DFT-PBEsol predicts that ScInZnSe3 (space group Cmcm) ((010) plane strained biaxially by +2%) has a volume of 23.9 Å³ per atom.